| formula | space group | case | theory | result |
|---|---|---|---|---|
| Ag2SiTe3 | Imm2 | (010) surface, 19.4 Å film | DFT (r2SCAN) | calculated band gap 0.0 eV |
| Zr4NbCN4 | R-3m | neutral C-on-N antisite (next to 6 Zr), 30-atom cell | HSE12 | density of states within about 0.4 eV of the Fermi level 0.237 states/eV per atom |